2H-WS2 (P63/mmc) with N on 2.08% of the S sites (7.7×10²⁰ cm⁻³), bulk layered crystal, periodic array of neutral dopants, at the undoped r2SCAN+rVV10 lattice, no spin-orbit coupling
functional: LAK on r²SCAN+rVV10 geometries
remark: the same calculation in HSE06 missed its lab check
optical effective mass m*_opt (undoped host, rigid bands, same hole concentration): 0.776 mₑ
unscreened plasma energy of the undoped host in the rigid-band approximation at the same hole concentration: 1.17 eV

amorphous TiO2 with 4.1 OH/nm², reaction O-H* + Ru(EtCp)2 → O-Ru(EtCp)* + EtCpH (Ru(EtCp)2 = bis(ethylcyclopentadienyl)ruthenium) at a full inhibitor layer of acetic acid (bound by AcOH + OH* → C2H3O2* + H2O; 4.1 per nm²), less one molecule per cell,, lateral cell area 1.46 nm², under 10 Pa of gas
functional: transition-state theory on r²SCAN+rVV10
remark: not checked against measurements; an unconfirmed saddle; one patch of a glass that a learned potential made; with estimated vibrations
Arrhenius parameter E_a for the rate constant from the adsorbed state at 250 °C: 2.12 eV
log10 of the frequency factor for reaction of the adsorbed molecule in s⁻¹ at 250 °C: 12.7
base-10 logarithm of the unimolecular rate constant from the adsorbed state in s⁻¹ at 250 °C: -7.7
common logarithm of the rate coefficient for the reverse process (per second) at 250 °C: 0.8
lg of the reactive collision probability at the surface at 250 °C: -16.8

single N-for-O substitution in an amorphous oxide with cation composition In:Ga:Zn = 1:1:4, at an O site with original bond lengths of 1.91, 1.95 and 1.96 Å (Zn–O) and 2.18 Å (In–O)
functional: r²SCAN
remark: a learned potential made the glass; not checked against measurements, and a related check on crystals missed; a single hole may be bound too weakly; one site in one model; in a larger cell the conduction band may take its electrons
acceptor level (1−/0) below E_c: 0.18 eV
acceptor level (1−/0) above E_v: 1.04 eV

gas-phase reaction SiMe3(NSi2H6) → SiMe3 + NSi2H6, NSi2H6: disilylamido
functional: a collision-limit estimate on PBE0-D3(BJ)
remark: not checked against measurements
log10 of the upper-bound first-order rate constant (s⁻¹) in the high-pressure limit at 200 °C: -31.2
log10 of the upper-bound first-order rate constant (s⁻¹) in the high-pressure limit at 300 °C: -22.3
log10 of the upper-bound first-order rate constant (s⁻¹) in the high-pressure limit at 400 °C: -16.1